| Formula | Space group | System | Method | Remark | Result |
|---|---|---|---|---|---|
| tetragonal Ir₅Au | P4/mmm | - | PET-OMat-S (machine-learned potential) | - | minimum optical phonon frequency ω_min at the Γ point (imaginary modes negative) 63.23 cm^-1 |
| HfZr2TiO8 | Pm | +3% biaxial strain in the (001) plane, other dimensions held | HSE06 | - | calculated Eg 4.81 eV |
| Mn4Pt3Ni | P4/mmm | on the lattice of Mn4Co3Ni | MACE-MPA-0 (machine-learned potential) | - | minimum optical phonon frequency ω_min at the Γ point (imaginary modes negative) 93.61 cm^-1 |
| BaSr | Cmmm | - | LDA | - | mean atomic volume 50.7 A^3/atom |
| orthorhombic Ta₂Au | Fmmm | keeping the Ta₂Pd lattice | r²SCAN | - | avg. NN distance rNN 2.804 Å; average distance from the Au site to its 12 nearest neighbors 2.881 Å |
| TiSnTe2Se2 | C2 | - | HSE06 | - | calculated Eg 0.74 eV |
| monoclinic Sr₄TiSnO₈ | C2/m | - | PBEsol | doubtful | directional harmonic mean hole mass ⟨1/mh*⟩⁻¹ 2.009 m_0 |
| orthorhombic SrCaPt₂Ga | Imm2 | -0.5% biaxial strain parallel to (010) | PBEsol | - | minimum optical phonon frequency ω_min at the Γ point (imaginary modes negative) 84.82 cm^-1 |
| monoclinic In₂AlP₃ | Cm | - | PBEsol | - | mean atomic volume 20.1 A^3/atom |
| trigonal Cd₄Zn₂Se₅Te | P3m1 | external pressure of 1 GPa | PBEsol | - | mean atomic volume 26.6 A^3/atom |
| rhombohedral rubidium hexachlorozirconate (Rb₂ZrCl₆) | R-3 | - | r2SCAN+D3(BJ) | - | minimum optical phonon frequency ω_min at the Γ point (imaginary modes negative) 23.96 cm^-1 |
| rhombohedral NaAg₂InCl₆ | R3 | -3% biaxial strain parallel to (0001) | PBEsol | - | strain-induced change in total energy 6.061 meV atom⁻¹; average in-plane stress (σxx + σyy)/2 (tensile > 0) -1.326 GPa |
| Rh2O3(II)-type gallium oxide | - | -0.5% biaxial strain parallel to (010) | HSE06 | - | minimum optical phonon frequency ω_min at the Γ point (imaginary modes negative) 138.6 cm^-1 |
| NbTi2Ru3 | P4/mmm | - | revTPSS | - | density of states within about 0.2 eV of the Fermi energy 0.575 states/eV per atom |
| orthorhombic niobium (Nb) | Fddd | external pressure of 6 GPa | MEAM (force field) | doubtful: it relaxed to a cell whose proportions differ from the given one's by over 8% | minimum optical phonon frequency ω_min at the Γ point (imaginary modes negative) 78.80 cm^-1 |
| TiAgB | Cmcm | +2.4% biaxial strain in the (100) plane | MACE-MPA-0 (machine-learned potential) | without LO-TO splitting | highest Γ-point phonon frequency 769 cm^-1 |